{"formula": "In₇Si", "sg": "P2₁/m, #11", "xc": "r2SCAN", "theoretical density [g/cm³]": 6.63, "cohesive energy of the solid [eV atom⁻¹]": 2.66, "density of states at the Fermi energy [per eV per atom]": 0.37}
{"formula": "Ni₂Cu₃K₂F₁₅(0001) surface", "sg": "R3̄m, #166", "xc": "r2SCAN+U", "remark": "may be polar", "specific surface energy [J/m²]": 0.7}
{"formula": "WZrO₄", "sg": "P2₁/c, #14", "xc": "r2SCAN", "E_form [eV atom⁻¹]": -2.9}
{"formula": "SnHg₂Cu₂Se₅", "sg": "P2₁2₁2, #18", "xc": "r2SCAN+rVV10", "E_form [eV atom⁻¹]": -0.3}
{"formula": "Mo₂WN₆", "sg": "R32, #155", "xc": "r2SCAN", "average volume per atom [Å^3/atom]": 9}
{"formula": "MgGeAs₂", "sg": "I4̄2d, #122", "xc": "rev-vdW-DF2", "E_form [eV atom⁻¹]": -0.3}
{"formula": "K₂FrAs(112̄0) surface", "sg": "P6₃cm, #185", "xc": "r2SCAN", "remark": "perhaps lowered by a distortion", "specific surface energy [J/m²]": 0.2}
{"formula": "BePt₄Pd₆Co₄", "sg": "I4/mmm, #139", "xc": "PBEsol", "bulk modulus B_0 [GPa]": 228}
{"formula": "Cr2SeS", "sg": "P-6m2", "xc": "r2SCAN", "shear modulus [GPa]": 23, "Young's modulus (Y) [GPa]": 63}
{"formula": "CrMg₂O₄", "sg": "Fd3̄m, #227", "xc": "r2SCAN", "calculated band gap [eV]": 1.6}
{"formula": "CuNi₂C₂", "sg": "P3̄m1, #164", "xc": "r2SCAN", "average volume per atom [Å^3/atom]": 11}
{"formula": "NbTi₃As₅", "sg": "Cm, #8", "xc": "r2SCAN+rVV10", "theoretical density [g/cm³]": 6.38, "energy relative to competing phases [meV atom⁻¹]": 102, "cohesive energy of the solid [eV atom⁻¹]": 4.92, "density of states at the Fermi energy [per eV per atom]": 0.52}